At the rev-vdW-DF2 level, MoMnIrGe [F-43m] (remark: doubtful) shows an energy of formation of -0.16 eV/atom.
At the HSE06+BSE level, BaSrGa4O8 [P1] (lattice parameters set to BaSrAl4O8 values) shows a refractive index at 589 nm with excitons of 1.926.
At the PBEsol+SOC level, Cs2KVCl6 [Fm-3m] shows a net moment of 0.20 μB/atom.
According to SevenNet-l3i5 (machine-learned potential), CoPd3Ni4 [P4/mmm] (remark: without LO-TO splitting) has a top optical phonon of 257 cm-1.
At the r2SCAN meta-GGA level, HfNb6C2N5 [Imm2] (at 4 gigapascals) shows a lattice constant a of 3.139 Å, a lattice constant b of 4.405 Å, a lattice constant c of 22.11 Å, a density of 9.017 g/cm³, a mean distance to the nearest neighbour of 2.190 Å and a shortest distance from C to its first shell of neighbours of 2.178 Å.
According to PET-OMat-S (machine-learned potential), SrCaFeN2 [C2/m] (remark: not the ground state) has an energy of formation of -0.70 eV/atom.
At the DFT (PBEsol) level, NaTiPO5 [C2/c] (remark: doubtful) shows a hole mass (harmonic mean over directions) of 1.354 m_e.
At the DFT (PBEsol) level, AgCuAl2S4 [I-42m] (at 5 gigapascals) shows a volume of 18.3 Å³/atom.